{"compound": "a-SiO₂ with an OH site density of 4.1 sites/nm²", "system": "reaction O-H* + AlMe2(OiPr) → O-AlMe(OiPr)* + CH4 (AlMe2(OiPr) = isopropoxodimethylaluminium) at a full inhibitor layer of (dimethylamino)trimethylsilane (bound by SiMe3(NMe2) + H* → SiC3H9* + C2H7N; 2.8 per nm²), less one molecule per cell,, 1.45 nm² cell", "method": "ωB97M-V//r2SCAN+rVV10", "remark": "not checked against measurements; an unconfirmed saddle; one patch of a glass that a learned potential made; the slab has a lower form", "ΔE‡ relative to the separated reactants [eV]": -0.37, "transition-state energy relative to the adsorbed state [eV]": 0.78, "TS energy on the inhibited surface relative to that on the uninhibited surface, each at its best site [eV]": 0.57}
{"compound": "amorphous Al2O3 with 7.2 OH per nm²", "system": "reaction O-[C4H12NSi]* + WCl5 → O-WCl4* + [C4H12NSi]Cl at a full inhibitor layer of bis(dimethylamino)dimethylsilane (bound by SiMe2(NMe2)2 + H* → SiC4H12N* + C2H7N; 1.8 per nm²), less one molecule per cell,, 1.11 nm² cell", "method": "HSE06-D3(BJ)//r2SCAN+rVV10", "remark": "not checked against measurements; an unconfirmed saddle; one patch of a glass that a learned potential made; other bonds change too; the slab has a lower form", "ΔE‡ relative to the separated reactants [eV]": -1.11, "transition-state energy relative to the adsorbed state [eV]": 1.00}
{"compound": "clean TiN(100) surface", "system": "reaction Mo(cht)(CO)3 → Mo(cht)(CO)2* + CO* (Mo(cht)(CO)3 = tricarbonyl(cycloheptatriene)molybdenum) at a full inhibitor layer of butylphosphonic acid (bound by BuPO3H2 → PC4H10O3* + ½ H2; 5.6 per nm²), 1.78 nm² cell", "method": "rev-vdW-DF2//r2SCAN+rVV10", "remark": "not checked against measurements; a surface atom is drawn up, over an unknown barrier; from a constrained structure, not a true saddle; its electronic state is in doubt", "ΔE‡ relative to the separated reactants [eV]": 9.04, "transition-state energy relative to the adsorbed state [eV]": 9.42, "TS energy on the inhibited surface relative to that on the uninhibited surface, each at its best site [eV]": 9.62}
{"compound": "amorphous Si₃N₄ with 4.3×10¹⁴ cm⁻² NH₂ and 4.3×10¹⁴ cm⁻² NH", "system": "reaction Mo(CO)6 → Mo(CO)5* + CO at a full inhibitor layer of methanesulfonic acid (bound by MeSO3H + NH2* → CH3SO3* + NH3; 3.4 per nm²), less one molecule per cell,, 1.16 nm² cell", "method": "HSE06-D3(BJ)//r2SCAN+rVV10", "remark": "not checked against measurements; its edge-sharing tetrahedra may be unusually reactive; one patch of a glass that a learned potential made; the slab has a lower form", "ΔE‡ relative to the separated reactants [eV]": 0.78, "transition-state energy relative to the adsorbed state [eV]": 1.56, "TS energy on the inhibited surface relative to that on the uninhibited surface, each at its best site [eV]": 0.29, "reaction energy with the products still adsorbed, referenced to the separated reactants [eV]": 0.24, "ΔE, separated reactants → separated products [eV]": 0.39}
{"compound": "amorphous phosphosilicate with a 1:8 phosphorus-to-silicon atom ratio (represented by Si₃₂P₄O₇₄)", "system": "reaction P=O + H2O → P(OH)-OH of one molecule with one P=O bond, lowest found in a search over such bonds", "method": "r2SCAN on r2SCAN+rVV10 geometries", "remark": "barely checked against measurements; the glass is a bond-switching model; probably about 0.2 eV too low, to judge by coupled cluster on molecules", "barrier height ΔE‡ relative to the infinitely separated molecule and glass [eV]": 0.90}
{"compound": "hydroxylated (1̄11) surface of monoclinic ZrO₂, with 4.5 bridging OH groups per nm²", "system": "reaction EtOH → OEt* + H* (by O-H scission; EtOH = ethanol), 1.33 nm² cell", "method": "r2SCAN+rVV10", "remark": "this method missed its lab check on barriers; a lower path may exist", "ΔE‡ relative to the separated reactants [eV]": -0.85}
{"compound": "Ru (0001), bare", "system": "reaction AlMe2(OiPr) → AlMe(OiPr)* + Me* (AlMe2(OiPr) = isopropoxodimethylaluminium) at a full inhibitor layer of butanethiol (bound by BuSH → C4H9S* + ½ H2; 5.7 per nm²), 1.57 nm² cell", "method": "rev-vdW-DF2//r2SCAN+rVV10", "remark": "not checked against measurements; an unconfirmed saddle; the inhibitors move aside, over an unknown barrier", "ΔE‡ relative to the separated reactants [eV]": 2.20, "transition-state energy relative to the adsorbed state [eV]": 2.58}
{"compound": "amorphous TiO2 with 4.1 OH per nm²", "system": "reaction O-H* + Ru(tmm)(CO)3 → O-Ru(CO)3(tmm·H)* (Ru(tmm)(CO)3 = tricarbonyl(trimethylenemethane)ruthenium) at a full inhibitor layer of 3-hexyne (bound by hexyne + H* → C6H11*; 2.7 per nm²), less one molecule per cell,, 1.46 nm² cell", "method": "HSE06-D3(BJ)//r2SCAN+rVV10", "remark": "not checked against measurements; one patch of a glass that a learned potential made", "ΔE‡ relative to the separated reactants [eV]": 0.64, "transition-state energy relative to the adsorbed state [eV]": 1.38, "TS energy on the inhibited surface relative to that on the uninhibited surface, each at its best site [eV]": 0.43, "reaction energy with the products still adsorbed, referenced to the separated reactants [eV]": -0.63}
{"compound": "Cu (111), bare", "system": "reaction Hf(OtBu)4 → Hf(OtBu)3* + OtBu* (Hf(OtBu)4 = tetrakis(tert-butoxo)hafnium) at a full inhibitor layer of ethanol (bound by EtOH → C2H5O* + ½ H2; 4.7 per nm²), less one molecule per cell,, 1.48 nm² cell", "method": "optB88-vdW//r2SCAN+rVV10", "remark": "not checked against measurements; includes a rearrangement of the surface; the inhibitors move aside, over an unknown barrier", "ΔE‡ relative to the separated reactants [eV]": 0.18, "transition-state energy relative to the adsorbed state [eV]": 1.43, "TS energy on the inhibited surface relative to that on the uninhibited surface, each at its best site [eV]": 0.94}
{"compound": "Mo (110), bare", "system": "reaction [CHO2]* + Mo(CO)6 → [CHO2]Mo(CO)5* + CO at a full inhibitor layer of HCOOH (bound by HCOOH → CHO2* + ½ H2; 7.2 per nm²), less one molecule per cell,, 1.54 nm² cell", "method": "r2SCAN+rVV10", "remark": "not checked against measurements", "ΔE‡ relative to the separated reactants [eV]": 0.70, "transition-state energy relative to the adsorbed state [eV]": 1.62, "reaction energy with the products still adsorbed, referenced to the separated reactants [eV]": -0.75, "ΔE, separated reactants → separated products [eV]": 0.86}
{"compound": "HfO₂ (amorphous, bare surface)", "system": "reaction Hf(NMe2)4 → Hf(NMe2)3* + NMe2* (Hf(NMe2)4 = tetrakis(dimethylamido)hafnium), 1.19 nm² cell", "method": "optB88-vdW//r2SCAN+rVV10", "remark": "r2SCAN+rVV10 missed its lab check on barriers; one patch of a glass that a learned potential made; other bonds change too", "ΔE‡ relative to the separated reactants [eV]": -3.34}
{"compound": "SiOCN glass (H atomic fraction 11%, model stoichiometry Si₄₀O₄₀N₁₈C₁₀H₁₄)", "system": "reaction Si-C + HF → Si-F + H-C of one molecule with one Si-C bond, lowest found in a search over such bonds", "method": "r2SCAN+rVV10", "remark": "barely checked against measurements; the glass is a bond-switching model; probably about 0.2 eV too low, to judge by coupled cluster on molecules", "barrier height ΔE‡ relative to the infinitely separated molecule and glass [eV]": 0.51}
{"compound": "W (110), bare", "system": "reaction [C4H7O]* + Ru(tmm)(CO)3 → [C4H7O]Ru(tmm)(CO)2* + CO (Ru(tmm)(CO)3 = tricarbonyl(trimethylenemethane)ruthenium) at a full inhibitor layer of butanal (bound by butanal → C4H7O* + ½ H2; 4.0 per nm²), less one molecule per cell,, 1.48 nm² cell", "method": "rev-vdW-DF2//r2SCAN+rVV10", "remark": "not checked against measurements; from a constrained structure, not a true saddle", "ΔE‡ relative to the separated reactants [eV]": 0.10, "transition-state energy relative to the adsorbed state [eV]": 0.83}
{"compound": "hydrogenated a-SiCN containing 39 atom % H (Si₃₆N₂₂C₂₈H₅₄ supercell)", "system": "reaction Si-C + NH3 → Si-NH2 + H-C of one molecule with one Si-C bond, at one 1.96 Å bond picked for a low transition state, with the attacked Si bonded to 1 N and 3 C, and the leaving C to 1 H and 3 Si at angles of 102°, 111° and 121° to the bond", "method": "r2SCAN on r2SCAN+rVV10 geometries", "remark": "barely checked against measurements; the glass is a bond-switching model; probably about 0.2 eV too low, to judge by coupled cluster on molecules", "barrier height ΔE‡ relative to the infinitely separated molecule and glass [eV]": 0.75, "energy barrier relative to the most stable pre-reaction complex at the bond [eV]": 0.89}
{"compound": "Cu native-oxide surrogate, Cu₂O(100) with 5.6 bridging OH per square nanometer", "system": "reaction Ru(tmm)(CO)3 → Ru(tmm)(CO)2* + CO (Ru(tmm)(CO)3 = tricarbonyl(trimethylenemethane)ruthenium) at a full inhibitor layer of acetylacetone (enol) (bound by Hacac + OH* → C5H7O2* + H2O; 2.8 per nm²), 1.43 nm² cell", "method": "rev-vdW-DF2//r2SCAN+rVV10", "remark": "not checked against measurements; a higher saddle may lie on the way; from a constrained structure, not a true saddle; the constraint may raise the top", "ΔE‡ relative to the separated reactants [eV]": 2.97, "transition-state energy relative to the adsorbed state [eV]": 3.32, "TS energy on the inhibited surface relative to that on the uninhibited surface, each at its best site [eV]": 2.05}
{"compound": "SiBCN glass (H atomic fraction 8%, model stoichiometry Si₂₈B₂₄N₅₄C₈H₁₀)", "system": "reaction Si-C + HBr → Si-Br + H-C of one molecule with one Si-C bond, lowest found in a search over such bonds", "method": "r2SCAN+rVV10", "remark": "barely checked against measurements; the glass is a bond-switching model; this glass's gap and easiest reactions may be those of defects; probably about 0.2 eV too low, to judge by coupled cluster on molecules; the molecule may have easier ways to react", "barrier height ΔE‡ relative to the infinitely separated molecule and glass [eV]": 1.04}